We ran r2SCAN molecular dynamics on the recoil ejection of Si(OH) from the surface of Si0.5Ge0.5(100) with Si–Ge dimers carrying OH on the Si and H on the Ge, the Si end alternating from side to side along the row (kick along the outward normal to the group Si(OH) as a whole, which has 2 Si-Ge and 1 Si-Si bonds to the surface and whose Si lies 2.13 Å below the highest atom, 1.22 nm² cell at 0 K) (remark: not checked against measurements) and found that its estimated residual outward kinetic energy of Si(OH) after escape, for a recoil energy of 8.098 eV is 0.47 eV and its estimated residual outward kinetic energy of Si(OH) after escape, for a recoil energy of 8.617 eV is 1.01 eV.